## CaFeO7P2 [P-1]
r2SCAN+U results
Ca RMS displacement per axis at 298 K: 0.116 Å
Fe RMS displacement per axis at 298 K: 0.083 Å
P RMS displacement per axis at 298 K: 0.074 Å
O RMS displacement per axis at 298 K: 0.097 Å

## Zn4O3S [I-42m]
DFT-r2SCAN results
Zn RMS displacement per axis at 298 K: 0.094 Å
O RMS displacement per axis at 298 K: 0.087 Å
S RMS displacement per axis at 298 K: 0.090 Å

## Ni(H2PO4)2·2H2O [P21/c]
r2SCAN+U+rVV10 results
Ni RMS displacement per axis at 298 K: 0.086 Å
H RMS displacement per axis at 298 K: 0.159 Å
P RMS displacement per axis at 298 K: 0.090 Å
O RMS displacement per axis at 298 K: 0.119 Å

## α-MoO4Zn
DFT-r2SCAN results
Zn RMS displacement per axis at 298 K: 0.093 Å
Mo RMS displacement per axis at 298 K: 0.085 Å
O RMS displacement per axis at 298 K: 0.123 Å

## AgCsPSe3 [P2_1/c]
r2SCAN+rVV10 results
Cs RMS displacement per axis at 298 K: 0.180 Å
Ag RMS displacement per axis at 298 K: 0.193 Å
P RMS displacement per axis at 298 K: 0.130 Å
Se RMS displacement per axis at 298 K: 0.160 Å

## O4Rb2Se [Pnma]
DFT-r2SCAN results
Rb RMS displacement per axis at 298 K: 0.146 Å
Se RMS displacement per axis at 298 K: 0.115 Å
O RMS displacement per axis at 298 K: 0.177 Å

## Y6NiSi2S14 [P3]
DFT-r2SCAN results
Y RMS displacement per axis at 298 K: 0.088 Å
Ni RMS displacement per axis at 298 K: 0.095 Å
Si RMS displacement per axis at 298 K: 0.079 Å
S RMS displacement per axis at 298 K: 0.088 Å

## PrCd [Pm-3m]
DFT-r2SCAN results
Pr RMS displacement per axis at 298 K: 0.120 Å
Cd RMS displacement per axis at 298 K: 0.143 Å

## Cu2SiTe2Se [Cmc21]
DFT-r2SCAN results
Cu RMS displacement per axis at 298 K: 0.125 Å
Si RMS displacement per axis at 298 K: 0.097 Å
Te RMS displacement per axis at 298 K: 0.100 Å
Se RMS displacement per axis at 298 K: 0.097 Å

## Gd2Mo3O12 [C2/c]
DFT-r2SCAN results
Gd RMS displacement per axis at 298 K: 0.078 Å
Mo RMS displacement per axis at 298 K: 0.089 Å
O RMS displacement per axis at 298 K: 0.108 Å

## CaFPZn [P4/nmm]
DFT-r2SCAN results
Ca RMS displacement per axis at 298 K: 0.096 Å
Zn RMS displacement per axis at 298 K: 0.099 Å
P RMS displacement per axis at 298 K: 0.089 Å
F RMS displacement per axis at 298 K: 0.097 Å

## Sb3Se8V [R-3m]
r2SCAN+rVV10 results
V RMS displacement per axis at 298 K: 0.102 Å
Sb RMS displacement per axis at 298 K: 0.110 Å
Se RMS displacement per axis at 298 K: 0.112 Å